[HSE06] wurtzite GaN [P63mc], Mg-Al pair (Mg_{Ga}–Al_{Ga}), charge 0, spin 1/2, about C1 symmetry, nucleus: N with 3 Ga at 1.90 to 1.91 Å and 1 Mg at 2.05 Å, with the most spin (remark: may not be the lowest state of this charge; not fully relaxed; the cell is far too small for this state): isotropic ¹⁴N hyperfine coupling a = 1.84 MHz, axial ¹⁴N hyperfine coupling b (A∥ = a + 2b) = 3.06 MHz, quadrupole coupling eQVzz/h of ¹⁴N = -1.38 MHz, field-gradient asymmetry η = 0.05, net spin on the atom (in its Voronoi cell) = 0.058 electrons, net s spin on the atom (in its PAW sphere) = 0.001 electrons
[HSE06] zinc-blende BN, Si-Si pair (Si_{B}–Si_{B}), charge +1, spin 1/2, about C2v symmetry, nucleus: N with 2 B at 1.52 Å and 2 Si at 1.71 Å, 1.71 Å from the atom with the most spin: isotropic ¹⁴N hyperfine coupling a = 40.7 MHz, axial ¹⁴N hyperfine coupling b (A∥ = a + 2b) = 4.34 MHz, quadrupole coupling eQVzz/h of ¹⁴N = -0.92 MHz, field-gradient asymmetry η = 0.76, net spin on the atom (in its Voronoi cell) = 0.090 electrons, net s spin on the atom (in its PAW sphere) = 0.013 electrons
[r2SCAN on HSE06 geometries] wurtzite AlN, vacancy-Zr pair (Vac_{N}–Zr_{Al}), charge 0, spin 1, about Cs symmetry, nucleus: N with 4 Al at 1.90 to 1.94 Å and 1 Zr at 2.86 Å, 2.86 Å from the atom with the most spin (remark: in a test radical the isotropic part was over 25% off the all-electron value): isotropic ¹⁴N hyperfine coupling a = 9.77 MHz, axial ¹⁴N hyperfine coupling b (A∥ = a + 2b) = 0.95 MHz